compound  symmetry  method  calculated Eg (incl. any SOC shift) − small electron polaron level depth [eV]
YBiSc2(BO3)4  P1  derived from HSE06, and from the study of self-trapping (r2SCAN, with the carrier's self-interaction removed), with any spin-orbit correction  1.51
Rb5Ti4O6F9  C2/c  derived from HSE06, and from the study of self-trapping (r2SCAN, with the carrier's self-interaction removed), with any spin-orbit correction  2.50
NaSrPaZrO6  P21  derived from HSE06, and from the study of self-trapping (r2SCAN, with the carrier's self-interaction removed), with any spin-orbit correction  3.24
K4Zn5W6O25  R3  derived from HSE06, and from the study of self-trapping (r2SCAN, with the carrier's self-interaction removed), with any spin-orbit correction  3.01
Ta2O5  Fm-3m  derived from HSE06, and from the study of self-trapping (r2SCAN, with the carrier's self-interaction removed), with any spin-orbit correction  3.98
Ca2V2O7  P41212  derived from HSE06, and from the study of self-trapping (r2SCAN, with the carrier's self-interaction removed), with any spin-orbit correction  3.13
KTaMoO6  Cc  derived from HSE06, and from the study of self-trapping (r2SCAN, with the carrier's self-interaction removed), with any spin-orbit correction  2.07
K5Ti4O6F9  P-3m1  derived from HSE06, and from the study of self-trapping (r2SCAN, with the carrier's self-interaction removed), with any spin-orbit correction  2.93
Ca5Zn7Mo6O30  P-1  derived from HSE06, and from the study of self-trapping (r2SCAN, with the carrier's self-interaction removed), with any spin-orbit correction  1.80
Sr3TeO6  R-3  derived from HSE06, and from the study of self-trapping (r2SCAN, with the carrier's self-interaction removed), with any spin-orbit correction  2.57
SrHfTeO6  P312  derived from HSE06, and from the study of self-trapping (r2SCAN, with the carrier's self-interaction removed), with any spin-orbit correction  2.64